Calculated properties

CrVBi2 in P-3m1, -0.8% biaxial strain in the (0001) plane by DFT-PBE → magnetic moment per atom 1.19 μ_B/atom
PbH2 in Pnma by DFT-PBE (remark: doubtful: it includes the strain energy of another functional's geometry) → E<sub>form</sub> 0.39 eV/atom
InGa<sub>3</sub>AlN<sub>5</sub> in No. 1, ordering with P1 symmetry, 80% of pairs unlike by DFT-PBEsol → calculated energy gap 1.32 eV
ZnAl<sub>2</sub>P<sub>2</sub>I<sub>2</sub> in No. 1 by DFT-PBE → atomic volume 28.7 Å³ per atom